Calculated properties

formula  space group  method  remark  formation energy per atom [eV per atom]
AuCaCu4  F-43m, No. 216  DFT-HSE06  doubtful: it includes the strain energy of another functional's geometry  -0.20
Be4CdS4Se  R3m, No. 160  DFT-r2SCAN  -  -0.99
Al6FeGa2  P-62m, No. 189  PET-OMat-S (machine-learned potential)  -  -0.12
Mg2Pd2Sc  P-3m1, No. 164  PET-OMAD-S (machine-learned potential)  -  -0.61
HfRu2Si2  I4/mmm, No. 139  MACE-MPA-0 (machine-learned potential)  -  -0.75
MoRhV6  Cmmm, No. 65  DFT-PBEsol  -  -0.21
Mn2CoZn  P4mm  PET-OMat-S (machine-learned potential)  -  0.03
AuIn2Ir  Fm-3m, No. 225  PET-MAD-S 1.6 (machine-learned potential)  -  -0.08
C2N4NbZr5  Amm2, No. 38  optB86b-vdW  doubtful: it includes the strain energy of another functional's geometry  -1.14
Li2SSc2Se4Zn  Cm, No. 8  DFT-r2SCAN  -  -1.50
Pd2Zn3  P-3m1, No. 164  rMS-RPBEl  -  -0.34
P2Ru2Y  I4/mmm, No. 139  r²SCAN-L  -  -1.01
PdV  Pm-3m, No. 221  DFT-r2SCAN  -  -0.09
In2Y2Zr  Immm, No. 71  AM05  doubtful: it includes the strain energy of another functional's geometry  -0.31
BeCd3Te2Se2  Cmm2  MACE-MPA-0+D3(BJ) (machine-learned potential)  -  -0.43
MoSi2V3  Fmm2, No. 42  DFT-r2SCAN  -  -0.44